Calculated properties

According to GGA-PBE, Ba3Cu2As4 (C2/m) has a volume per atom of 28.2 Å³ per atom.
According to r²SCAN, Sc4InN5 (Immm) (+3% biaxial strain in the (001) plane) has a largest N–ligand distance in the first coordination shell of 2.342 Å and an ε_⊥ (normal to the (001) plane) of -1.348 %.
According to LDA (VWN), Zr2CN (R-3m) (remark: doubtful: the k-mesh, or the interpolation on it, may be too coarse) has a D(E) averaged from about 0.2 eV below to about 0.2 eV above E_F of 0.251 states/eV per atom.
At the GW (G0W0@LDA) level, CuAu-ordered Ga2PAs shows a calculated bandgap of 1.60 eV. Experimentally, GaP0.5As0.5 (alloy, F-43m) has a band gap of 2.05 eV.
At the r²SCAN level, an atomically thin sheet of WMoS4 (-1.5% uniaxial strain in its plane, at right angles to a shortest lattice vector) shows a calculated bandgap of 1.87 eV.
According to AM05, Pt4GeV (P-6m2) (+2.4% biaxial strain in the (0001) plane) has a magnetization M of 0.17 Bohr magnetons per atom.
At the PET-OMat-S (machine-learned potential) level, CoPd3AgCd3 (P4mm) shows a lowest optical-branch frequency at the BZ center (negative for an imaginary mode) of 70.94 cm⁻¹.
According to PET-OMat-S (machine-learned potential), ZrTi3Si4 (Pm) (remark: without LO-TO splitting) has a top zone-centre optical mode of 428 cm⁻¹.
At the PET-MAD-S 1.6 (machine-learned potential) level, In5GaSb3As3 (Cm) shows a lowest optical-branch frequency at the BZ center (negative for an imaginary mode) of 36.93 cm⁻¹.
At the PBEsol+D3 level, CdZnTe2 (P3m1) (+1.5% biaxial strain in the (0001) plane) shows a harmonic average of the effective mass of holes over crystal directions of 0.220 m_e, an E(ε) − E(0) of 3.688 meV/atom and an average of the two in-plane principal stresses (tension taken as positive) of 1.273 GPa.
According to PET-OMAD-S (machine-learned potential), Ti2InN MAX phase (-1.5% uniaxial strain along [0001]) has a volume per atom of 13.9 Å³ per atom.
At the PET-OMAD-S (machine-learned potential) level, ZrSi5C6 (R3) shows a K_0 of 193 GPa.